Relaxed structures from a DFT study of Zn on Ga's site at the Ga core of the 30° Shockley partial in GaSb (F-43m)

They can include metastable forms and reference structures, such as a clean host or a free molecule. Learned potentials proposed many of the starting structures, and made any amorphous part.

The defect in the dipole's cell (Ga287Sb288Zn, charge -1), relaxed in r2SCAN:
576
Lattice="23.1983 -21.2788 1.0439 21.9976 21.2788 -0.9209 0 0 17.3492" pbc="T T T"
Sb 13.518 10.175 -0.381
Ga 31.074 11.065 -0.315
Sb 18.606 6.634 -0.186
Sb 26.129 6.625 -0.153
Ga 21.112 7.512 -0.151
Ga 28.619 7.514 -0.207
Sb 21.086 10.168 -0.172
Sb 28.589 10.163 -0.221
Ga 23.59 11.049 -0.165
Ga 16.04 11.053 -0.245
Sb 16.07 13.72 -0.228
Ga 26.09 14.591 -0.166
Sb 23.708 3.084 -0.058
Ga 18.675 3.98 -0.104
Ga 26.196 3.972 -0.083
Sb 23.592 13.705 -0.137
Ga 18.59 14.599 -0.149
Sb 26.119 17.245 -0.091
Sb 18.656 17.257 -0.07
Ga 21.176 18.156 -0.038
Sb 21.349 -0.45 0.087
Ga 16.464 0.449 0.08
Ga 23.84 0.432 0.068
Sb 19.006 -3.985 0.236
Ga 21.5 -3.101 0.203
Sb 14.021 -0.485 0.174
Ga 14.039 -3.143 0.319
Ga 29.05 -3.11 0.288
Sb 31.688 -7.516 0.44
Ga 11.608 -6.82 0.503
Sb 11.627 -4.209 0.513
Sb 34.223 -3.898 0.464
Sb 9.079 -7.582 0.637
Ga 34.206 -6.581 0.553
Ga 6.607 -3.129 0.77
Ga 36.766 -3.033 0.918
Sb 6.646 -0.456 0.924
Ga 4.21 0.479 1.025
Sb 44.579 -0.455 1.151
Ga 42.1 0.451 1.203
Sb 36.915 -0.375 1.336
Sb 4.558 3.117 1.275
Ga 7.114 3.981 1.349
Sb 7.178 6.642 1.467
Ga 37.309 4.062 1.599
Sb 37.352 6.701 1.647
Ga 9.717 7.495 1.69
Sb 12.366 3.037 1.843
Sb 34.821 3.238 1.828
Ga 32.341 7.601 1.824
Sb 32.334 10.231 1.839
Ga 12.255 11.089 1.762
Sb 14.811 6.629 1.874
Sb 17.313 10.172 1.935
Sb 10.363 -0.67 2.013
Ga 14.866 3.97 1.977
Ga 29.936 3.993 2.029
Sb 22.374 6.626 2.028
Sb 29.879 6.647 1.955
Ga 17.326 7.513 1.967
Ga 24.872 7.507 2.018
Sb 24.841 10.16 2
Ga 27.336 11.043 1.958
Ga 19.825 11.053 1.994
Sb 19.842 13.711 2.021
Sb 27.33 13.692 1.984
Ga 22.35 14.597 2.043
Sb 19.948 3.09 2.089
Sb 27.457 3.091 2.091
Ga 22.445 3.972 2.101
Sb 22.402 17.254 2.122
Ga 24.908 18.152 2.105
Sb 25.108 -0.458 2.247
Sb 32.5 -0.438 2.188
Ga 27.584 0.439 2.225
Ga 22.759 -17.265 2.322
Sb 17.62 -0.448 2.307
Ga 12.737 0.438 2.29
Ga 20.108 0.443 2.261
Sb 20.255 -18.165 2.355
Sb 22.831 -14.611 2.414
Ga 25.343 -13.728 2.428
Ga 22.829 -6.643 2.444
Sb 22.767 -3.99 2.381
Ga 17.757 -3.1 2.408
Ga 25.267 -3.11 2.39
Ga 17.846 -13.701 2.483
Sb 17.852 -11.054 2.516
Sb 25.366 -11.071 2.464
Ga 20.351 -10.174 2.467
Ga 27.883 -10.194 2.515
Sb 20.328 -7.523 2.458
Sb 27.874 -7.534 2.495
Ga 15.316 -6.654 2.543
Sb 15.276 -4.005 2.496
Sb 30.346 -3.987 2.492
Ga 30.389 -6.647 2.581
Ga 10.335 -3.257 2.62
Ga 32.851 -3.06 2.556
Ga 34.799 0.716 2.638
Sb 32.942 -11.105 2.683
Ga 12.846 -10.204 2.662
Sb 12.834 -7.566 2.697
Sb 35.478 -7.509 2.75
Ga 7.824 -6.711 2.824
Sb 7.84 -4.07 2.884
Ga 38.008 -6.656 2.974
Ga 8.098 0.455 2.989
Sb 38.068 -3.992 3.051
Ga 40.613 -3.125 3.153
Sb 3.051 -0.46 3.198
Ga 0.582 0.457 3.248
Sb 40.884 -0.467 3.36
Ga 38.42 0.409 3.424
Sb 8.424 3.07 3.504
Sb 38.538 3.094 3.704
Ga 36.109 7.572 3.835
Ga 10.993 3.876 3.938
Sb 10.992 6.567 3.89
Ga 33.621 4.184 3.991
Sb 33.588 6.791 3.985
Ga 13.511 7.494 4.017
Sb 13.519 10.173 3.956
Ga 31.083 11.077 4.03
Ga 28.625 7.527 4.127
Sb 28.594 10.177 4.118
Ga 16.039 11.053 4.091
Sb 16.066 13.719 4.108
Sb 16.155 3.089 4.188
Sb 31.209 3.1 4.175
Ga 18.667 3.972 4.238
Sb 18.599 6.628 4.153
Sb 26.136 6.63 4.187
Ga 21.107 7.511 4.188
Sb 21.086 10.168 4.166
Ga 23.59 11.052 4.172
Sb 23.602 13.71 4.2
Ga 18.586 14.594 4.193
Ga 26.105 14.598 4.171
Sb 26.154 17.256 4.245
Sb 23.715 3.088 4.281
Ga 26.202 3.976 4.253
Sb 18.647 17.253 4.276
Ga 21.164 18.151 4.306
Sb 21.394 -0.451 4.424
Sb 28.812 -0.453 4.425
Ga 16.298 0.447 4.446
Ga 23.875 0.438 4.412
Ga 31.28 0.422 4.368
Sb 23.993 -18.162 4.48
Ga 19.02 -17.263 4.543
Ga 26.515 -17.265 4.498
Ga 21.511 -3.102 4.543
Sb 19.084 -14.608 4.628
Sb 26.594 -14.609 4.598
Ga 21.584 -13.72 4.593
Sb 21.599 -11.064 4.631
Ga 24.107 -10.184 4.63
Sb 24.089 -7.528 4.619
Ga 26.6 -6.653 4.65
Ga 19.077 -6.641 4.63
Sb 19.02 -3.99 4.573
Sb 26.542 -3.997 4.578
Ga 29.046 -3.101 4.624
Sb 13.8 -0.479 4.565
Ga 29.12 -13.731 4.67
Sb 29.156 -11.066 4.695
Ga 16.606 -10.174 4.697
Sb 16.584 -7.528 4.695
Ga 14.013 -3.122 4.662
Sb 14.119 -11.076 4.791
Ga 31.683 -10.185 4.826
Sb 31.698 -7.507 4.771
Sb 34.249 -3.882 4.778
Ga 11.544 -6.639 4.852
Ga 34.218 -6.57 4.879
Sb 11.523 -3.973 4.867
Sb 9.068 -7.56 4.982
Ga 6.666 -3.143 5.101
Ga 36.82 -3.089 5.226
Sb 6.908 -0.479 5.205
Ga 34.904 0.71 5.165
Ga 4.407 0.453 5.325
Sb 44.531 -0.46 5.517
Sb 37.2 -0.46 5.61
Ga 42.067 0.456 5.572
Sb 4.583 3.109 5.605
Ga 7.127 3.975 5.67
Sb 7.189 6.64 5.793
Ga 37.35 4.081 5.887
Sb 37.368 6.715 5.977
Ga 9.723 7.494 6.022
Sb 34.886 3.211 6.07
Ga 12.255 11.091 6.097
Sb 12.326 3.023 6.197
Sb 14.798 6.616 6.217
Ga 32.344 7.596 6.178
Sb 32.336 10.227 6.188
Ga 14.844 3.95 6.323
Ga 29.938 3.993 6.318
Sb 29.879 6.648 6.289
Ga 17.317 7.505 6.306
Sb 17.309 10.167 6.271
Sb 24.838 10.16 6.338
Ga 19.823 11.049 6.332
Ga 27.333 11.04 6.298
Sb 27.323 13.688 6.33
Sb 19.951 3.092 6.424
Sb 27.461 3.091 6.429
Ga 22.447 3.974 6.437
Sb 22.374 6.627 6.364
Ga 24.872 7.508 6.353
Sb 19.844 13.708 6.358
Ga 22.353 14.597 6.377
Ga 24.916 18.16 6.433
Sb 32.771 -0.368 6.458
Sb 22.41 17.255 6.455
Sb 17.645 -0.454 6.581
Sb 25.116 -0.455 6.609
Ga 20.123 0.444 6.564
Ga 27.597 0.44 6.589
Sb 20.253 -18.16 6.691
Ga 22.759 -17.261 6.662
Sb 22.772 -3.987 6.724
Ga 17.758 -3.105 6.732
Ga 25.274 -3.107 6.731
Sb 22.83 -14.606 6.752
Ga 17.862 -13.693 6.812
Ga 25.341 -13.716 6.766
Sb 25.371 -11.06 6.8
Ga 20.357 -10.169 6.807
Sb 20.33 -7.518 6.802
Sb 27.89 -7.519 6.83
Ga 22.833 -6.64 6.785
Sb 15.278 -4.011 6.815
Sb 30.38 -3.959 6.815
Ga 12.577 0.428 6.788
Sb 17.858 -11.047 6.855
Ga 27.889 -10.181 6.853
Ga 15.322 -6.659 6.867
Ga 30.409 -6.626 6.911
Ga 32.89 -3.011 6.862
Sb 32.943 -11.105 7.019
Ga 12.847 -10.211 6.957
Sb 12.838 -7.574 6.96
Sb 35.475 -7.507 7.085
Ga 10.304 -3.249 7.146
Ga 7.815 -6.717 7.177
Ga 38.008 -6.67 7.318
Sb 7.815 -4.081 7.261
Sb 38.068 -4.008 7.399
Ga 40.605 -3.126 7.501
Sb 3.096 -0.45 7.469
Ga 0.62 0.458 7.546
Ga 7.929 0.479 7.494
Sb 40.844 -0.462 7.737
Sb 10.289 -0.661 7.761
Ga 38.396 0.5 7.782
Sb 8.385 3.088 7.859
Sb 38.537 3.149 8.036
Sb 10.983 6.574 8.232
Ga 36.115 7.59 8.163
Ga 10.971 3.886 8.289
Ga 33.629 4.061 8.261
Sb 33.626 6.706 8.301
Sb 13.517 10.176 8.292
Ga 13.504 7.498 8.355
Ga 16.041 11.048 8.43
Ga 31.073 11.068 8.37
Sb 16.071 13.713 8.449
Sb 16.173 3.086 8.522
Sb 31.187 3.129 8.504
Sb 18.603 6.636 8.49
Sb 26.129 6.627 8.524
Ga 21.11 7.514 8.525
Ga 28.62 7.513 8.463
Sb 21.084 10.169 8.505
Sb 28.589 10.162 8.455
Ga 23.588 11.05 8.511
Sb 23.591 13.706 8.541
Ga 18.591 14.596 8.53
Ga 26.089 14.592 8.511
Ga 31.444 0.489 8.622
Sb 23.711 3.085 8.617
Ga 18.672 3.982 8.572
Ga 26.199 3.975 8.587
Sb 26.118 17.246 8.588
Sb 18.658 17.256 8.615
Ga 21.179 18.155 8.643
Sb 28.948 -0.446 8.732
Sb 24.001 -18.161 8.813
Ga 26.523 -17.266 8.827
Sb 14.017 -0.484 8.85
Sb 21.351 -0.449 8.768
Ga 16.459 0.45 8.755
Ga 23.842 0.434 8.754
Ga 19.04 -17.254 8.885
Sb 26.598 -14.609 8.926
Ga 21.59 -13.715 8.932
Sb 19.007 -3.985 8.912
Sb 26.566 -3.983 8.913
Ga 21.501 -3.1 8.88
Sb 19.088 -14.599 8.967
Ga 29.126 -13.74 9.002
Sb 21.608 -11.06 8.968
Sb 29.157 -11.073 9.03
Ga 16.598 -10.174 9.034
Ga 24.115 -10.178 8.969
Sb 16.57 -7.526 9.035
Sb 24.103 -7.521 8.956
Ga 19.065 -6.637 8.969
Ga 26.615 -6.642 8.985
Ga 14.038 -3.142 8.994
Ga 29.081 -3.1 8.955
Sb 14.097 -11.046 9.126
Sb 31.694 -7.509 9.108
Sb 34.225 -3.894 9.108
Ga 31.681 -10.188 9.162
Ga 11.607 -6.819 9.178
Ga 34.213 -6.583 9.22
Sb 11.625 -4.208 9.189
Sb 9.078 -7.58 9.319
Ga 6.606 -3.127 9.448
Ga 36.78 -3.129 9.563
Sb 6.643 -0.454 9.604
Ga 4.207 0.479 9.709
Sb 44.587 -0.458 9.844
Sb 37.115 -0.464 9.905
Ga 42.114 0.454 9.906
Sb 4.556 3.118 9.953
Ga 7.112 3.981 10.024
Sb 7.177 6.642 10.142
Ga 37.376 4.092 10.247
Sb 37.366 6.725 10.311
Ga 34.872 0.717 10.448
Ga 9.715 7.494 10.365
Ga 12.253 11.088 10.436
Sb 12.364 3.038 10.519
Sb 34.866 3.309 10.48
Sb 14.809 6.631 10.549
Ga 32.362 7.564 10.488
Sb 32.343 10.204 10.51
Sb 29.886 6.646 10.624
Ga 17.324 7.515 10.644
Sb 17.31 10.175 10.614
Ga 27.336 11.042 10.632
Sb 10.362 -0.67 10.688
Ga 14.864 3.971 10.652
Ga 29.936 3.994 10.684
Sb 22.372 6.627 10.702
Ga 24.87 7.508 10.692
Sb 24.839 10.161 10.675
Ga 19.823 11.053 10.672
Sb 19.839 13.712 10.701
Sb 27.33 13.691 10.659
Ga 22.348 14.597 10.721
Sb 19.946 3.091 10.762
Sb 27.463 3.088 10.758
Ga 22.444 3.974 10.773
Sb 22.401 17.254 10.804
Ga 24.906 18.153 10.784
Sb 25.152 -0.453 10.912
Sb 32.601 -0.445 10.923
Ga 20.1 0.443 10.935
Ga 27.649 0.436 10.882
Sb 20.26 -18.161 11.033
Ga 22.765 -17.262 11
Sb 17.614 -0.449 10.981
Ga 12.735 0.439 10.966
Sb 22.834 -14.607 11.09
Ga 25.347 -13.724 11.103
Sb 25.372 -11.066 11.138
Ga 20.358 -10.169 11.14
Sb 20.334 -7.518 11.131
Ga 22.836 -6.638 11.116
Sb 22.777 -3.985 11.053
Ga 17.755 -3.101 11.082
Ga 25.28 -3.106 11.06
Ga 17.865 -13.692 11.153
Sb 17.858 -11.047 11.188
Ga 27.889 -10.188 11.19
Sb 27.886 -7.525 11.169
Ga 15.316 -6.657 11.216
Sb 15.274 -4.007 11.17
Sb 30.374 -3.976 11.165
Ga 32.907 -3.098 11.248
Ga 12.847 -10.21 11.332
Ga 30.405 -6.642 11.255
Ga 10.335 -3.256 11.296
Sb 32.94 -11.105 11.357
Sb 12.834 -7.571 11.37
Sb 35.472 -7.51 11.426
Ga 7.823 -6.71 11.502
Sb 7.84 -4.07 11.561
Ga 38.006 -6.672 11.651
Sb 38.06 -4.01 11.736
Ga 8.098 0.457 11.665
Ga 40.597 -3.124 11.83
Sb 3.045 -0.46 11.884
Ga 0.574 0.456 11.943
Sb 40.822 -0.456 12.038
Ga 38.366 0.492 12.132
Sb 8.423 3.071 12.179
Sb 38.528 3.15 12.4
Ga 36.119 7.565 12.513
Ga 10.992 3.877 12.614
Sb 10.992 6.568 12.565
Sb 13.517 10.175 12.632
Ga 33.596 4.117 12.705
Sb 33.609 6.741 12.652
Ga 13.51 7.496 12.692
Ga 31.089 11.063 12.699
Sb 18.597 6.628 12.829
Ga 28.628 7.523 12.799
Sb 21.085 10.167 12.841
Sb 28.596 10.173 12.789
Ga 16.036 11.058 12.772
Ga 23.59 11.051 12.847
Sb 16.058 13.727 12.796
Ga 26.105 14.597 12.846
Sb 16.155 3.089 12.862
Sb 23.716 3.087 12.949
Sb 31.174 3.114 12.861
Ga 18.666 3.972 12.912
Ga 26.203 3.975 12.922
Sb 26.138 6.628 12.857
Ga 21.106 7.51 12.863
Sb 23.602 13.709 12.876
Ga 18.579 14.601 12.869
Sb 26.156 17.255 12.92
Sb 18.634 17.262 12.957
Ga 21.153 18.155 12.983
Sb 21.398 -0.452 13.086
Sb 28.873 -0.458 13.09
Ga 16.296 0.446 13.121
Ga 23.882 0.437 13.065
Ga 31.345 0.468 13.107
Sb 23.991 -18.162 13.161
Ga 19.032 -17.256 13.224
Ga 26.513 -17.265 13.176
Sb 19.02 -3.991 13.245
Sb 26.553 -3.993 13.25
Ga 21.512 -3.103 13.213
Sb 13.798 -0.481 13.24
Sb 19.084 -14.6 13.308
Sb 26.592 -14.61 13.274
Ga 21.587 -13.717 13.268
Ga 29.118 -13.733 13.345
Sb 21.601 -11.061 13.306
Ga 24.11 -10.181 13.305
Sb 24.094 -7.525 13.293
Ga 26.606 -6.651 13.323
Ga 19.077 -6.642 13.303
Ga 14.013 -3.124 13.336
Ga 29.065 -3.112 13.302
Sb 29.154 -11.07 13.371
Ga 16.606 -10.179 13.371
Sb 16.583 -7.532 13.368
Sb 14.117 -11.082 13.463
Ga 31.68 -10.191 13.502
Sb 31.692 -7.515 13.451
Ga 11.545 -6.644 13.525
Sb 11.523 -3.977 13.541
Sb 34.242 -3.904 13.49
Ga 34.212 -6.588 13.565
Sb 9.071 -7.571 13.653
Ga 6.667 -3.141 13.776
Ga 36.806 -3.091 13.905
Sb 6.911 -0.478 13.881
Ga 4.412 0.453 14.001
Sb 44.485 -0.455 14.197
Sb 37.061 -0.447 14.224
Ga 42.002 0.454 14.27
Sb 4.585 3.108 14.28
Ga 7.127 3.975 14.345
Sb 7.189 6.639 14.468
Ga 37.331 4.107 14.607
Sb 37.367 6.734 14.667
Ga 9.723 7.493 14.697
Zn 34.844 0.705 14.766
Sb 34.863 3.261 14.822
Ga 12.254 11.088 14.775
Sb 12.327 3.022 14.872
Sb 14.799 6.617 14.891
Ga 32.356 7.57 14.853
Sb 17.309 10.168 14.947
Sb 32.341 10.207 14.853
Ga 14.845 3.95 14.998
Ga 29.92 4.001 15.03
Sb 22.375 6.625 15.036
Sb 29.878 6.65 14.964
Ga 17.317 7.506 14.981
Ga 24.874 7.505 15.025
Sb 24.839 10.158 15.011
Ga 27.335 11.037 14.97
Ga 19.822 11.05 15.006
Sb 19.843 13.71 15.03
Sb 27.325 13.685 15.003
Sb 19.953 3.09 15.096
Sb 27.45 3.088 15.1
Ga 22.449 3.972 15.108
Ga 22.352 14.598 15.05
Sb 22.408 17.255 15.126
Ga 24.915 18.159 15.105
Ga 20.127 0.442 15.23
Ga 27.589 0.434 15.237
Ga 22.749 -17.265 15.341
Sb 17.647 -0.455 15.251
Sb 25.109 -0.458 15.261
Sb 32.624 -0.444 15.279
Sb 20.239 -18.164 15.378
Sb 22.822 -14.61 15.429
Ga 25.334 -13.723 15.442
Sb 22.77 -3.988 15.395
Ga 17.758 -3.106 15.405
Ga 25.271 -3.11 15.4
Ga 17.863 -13.687 15.496
Sb 25.364 -11.068 15.476
Sb 17.858 -11.043 15.532
Ga 20.357 -10.168 15.482
Ga 27.881 -10.194 15.529
Sb 20.33 -7.517 15.476
Sb 27.875 -7.535 15.508
Ga 15.322 -6.662 15.541
Ga 22.832 -6.641 15.458
Sb 15.279 -4.013 15.489
Sb 30.353 -3.995 15.507
Ga 12.58 0.428 15.463
Ga 12.848 -10.217 15.633
Sb 12.838 -7.579 15.634
Ga 30.391 -6.654 15.594
Ga 32.86 -3.078 15.584
Sb 32.942 -11.107 15.695
Sb 35.471 -7.512 15.77
Ga 7.817 -6.721 15.846
Ga 10.306 -3.251 15.819
Sb 7.818 -4.083 15.933
Ga 37.995 -6.647 16.003
Sb 38.039 -3.98 16.1
Sb 3.091 -0.451 16.136
Ga 40.58 -3.114 16.179
Ga 0.613 0.457 16.209
Ga 7.935 0.48 16.167
Sb 10.292 -0.663 16.435
Sb 40.732 -0.447 16.427
Ga 38.233 0.475 16.496
Sb 8.387 3.089 16.533
Sb 38.504 3.133 16.738
Sb 10.984 6.574 16.907
Ga 36.101 7.59 16.859
Ga 10.973 3.886 16.963
Ga 33.61 4.083 17.007
Sb 33.606 6.721 17.008
Ga 13.505 7.497 17.03
Sb 16.175 3.085 17.196
Sb 31.168 3.124 17.193
Ga 31.291 0.474 17.35
Sb 28.836 -0.459 17.423
Sb 24 -18.163 17.486
Ga 26.522 -17.268 17.5
Ga 19.009 -17.265 17.567
Sb 19.075 -14.608 17.648
Sb 26.596 -14.612 17.601
Ga 21.579 -13.723 17.609
Sb 21.599 -11.067 17.644
Ga 24.106 -10.186 17.645
Sb 24.091 -7.53 17.632
Ga 19.064 -6.637 17.644
Sb 26.543 -3.997 17.589
Ga 29.124 -13.743 17.677
Sb 29.154 -11.077 17.706
Ga 16.595 -10.174 17.712
Sb 16.569 -7.526 17.71
Ga 26.6 -6.653 17.662
Sb 14.094 -11.046 17.807
Ga 31.679 -10.192 17.839
